Mn2Ir4AlSb in P4/mmm, #123 by r²SCAN => theoretical band gap 0.00 eV
Na2B3 in I4/mmm by r2SCAN+rVV10 => shear modulus 50 GPa, Young's modulus 114 GPa
CsBiCl6 in R-3m, #166 by HSE => theoretical band gap 1.26 eV
Li3Ga in Fm-3m, #225 by GGA-PBE => net moment 0.00 μB/atom
K2BeSnTe4 in I-42m by r2SCAN+rVV10 => density 4.70 g/cm³, energy above competing phases 26 meV/atom, cohesive energy 3.12 eV/atom
Na4PdS3 in Immm, #71 by optB86b-vdW => energy of formation -0.90 eV/atom
O3-NaTiO2, double counting: following, kelvin: 600 by PBEsol+DMFT at 600 K => magnetic ions' share of the states at the poorer edge of the gap by DMFT, taken as 0 if there is no gap or a wide band sets it 0.0 %
Pb2ZnF6 in Aea2 by HSE => theoretical band gap 5.97 eV
TlHgF3 in Pm-3m, #221 by DD-r2SCANH with spin-orbit coupling => excess of the least direct gap over the band gap by DD-r2SCANH 1.23 eV
Ni20Si3B6 in Fm-3m, #225 by r²SCAN => energy of formation -0.33 eV/atom
GdAu2 in I4/mmm, #139 by r²SCAN => net moment 0.00 μB/atom
dibarium titanate in C2/m, #12 by GGA-PBE => energy of formation -3.02 eV/atom; vs measured: Ba2TiO4 (P21/c): formation enthalpy -2243 kJ/mol (298 K)
lithium zinc orthosilicate in C2221, #20 by HSE => theoretical least direct gap 5.88 eV
Si4B2O9F4 in P1 by GGA-PBE => net moment 0.00 μB/atom
Rb2FeI3Br in P2 by r2SCAN+U => energy of formation -1.25 eV/atom
IrTeCl in P-3 by HSE => theoretical band gap 1.67 eV